- silicon (100) surface in the 2×1 reconstruction with one hydrogen atom bonded to each dimer atom, surface Si atom (bonded to H and 3 Si, and to Co of the adsorbate; 0.1 Å below the adsorbate-free surface's top heavy atom) beside the adsorbed product of the step Si-H* + CoCp(CO)2 → Si-Co(CO)2* + CpH, at a coverage of 0.85/nm²: HSE06 ΔSCF on r2SCAN+rVV10 geometries (remark: its lab check passed, but had no case like this; the product may have lower forms) Si 2p3/2 BE (vs. E_vac of the adsorbate-free surface, one-point calibration to experiment) 104.48 eV, XPS chemical shift of Si 2p3/2 from the substrate component 0.57 eV
- bare alpha-quartz SiO2 (0001) with a siloxane (Si–O–Si) bridged termination, surface Si atom (bonded to 4 O, and to O of the adsorbate; 0.3 Å below the adsorbate-free surface's top heavy atom) beside intact adsorbed AlMe2(OiPr), at a coverage of 0.70/nm²: PBEsol ΔSCF on r2SCAN+rVV10 geometries (remark: its lab check passed, but had no case like this) Si 2p3/2 BE (vs. E_vac of the adsorbate-free surface, one-point calibration to experiment) 108.81 eV, XPS chemical shift of Si 2p3/2 from the substrate component 0.07 eV
- amorphous InGaZnO4 bearing 6.9 OH groups per square nanometer, Si atom (in C2H7NSi; bonded to H and N, and to 2 O of the surface) of the adsorbed product of the step O-H* + O-SiH(NMe2)2* → (O)2SiH(NMe2)* + HNMe2 (earlier: SiH(NMe2)3 binds at O-H and loses NMe2 as HNMe2), at a coverage of 0.86/nm²: PBEsol ΔSCF on r2SCAN+rVV10 geometries (remark: its lab check passed, but had no case like this; one small patch, and a learned potential made the glass; the surface is metastable, as it has a lower form; the product may have lower forms) Si 2p3/2 BE (vs. E_vac of the adsorbate-free surface, one-point calibration to experiment) 105.81 eV
- clean β-Si3N4(0001) surface, surface Si atom (bonded to 3 N and H; 0.4 Å below the adsorbate-free surface's top heavy atom; one of 2 alike) beside reacted B2H6 (split into B2H5 (on N and Si) and H (on Si)), at a coverage of 0.67/nm²: PBEsol ΔSCF on r2SCAN+rVV10 geometries (remark: its lab check passed, but had no case like this; the surface is metastable, as it has a lower form; other products may be lower) Si 2p3/2 BE (vs. E_vac of the adsorbate-free surface, one-point calibration to experiment) 107.04 eV, XPS chemical shift of Si 2p3/2 from the substrate component 0.31 eV
- Si0.5Ge0.5(100)-(2×1) slab whose dimer atoms each carry one H, surface Si atom (bonded to H, Si and Ge, and to Cl of the adsorbate; 0.1 Å below the adsorbate-free surface's top heavy atom) beside reacted GaCl3 (inserted into a surface Ge-Si bond), at a coverage of 0.82/nm²: r2SCAN ΔSCF on r2SCAN+rVV10 geometries (remark: its lab check passed, but had no case like this; one random arrangement of the alloy; other products may be lower) Si 2p3/2 BE (vs. E_vac of the adsorbate-free surface, one-point calibration to experiment) 105.20 eV, XPS chemical shift of Si 2p3/2 from the substrate component 1.24 eV, initial-state contribution to the substrate-referenced silicon 2p3/2 binding-energy shift 0.81 eV, final-state term of ΔEB(Si 2p3/2) relative to the substrate peak 0.43 eV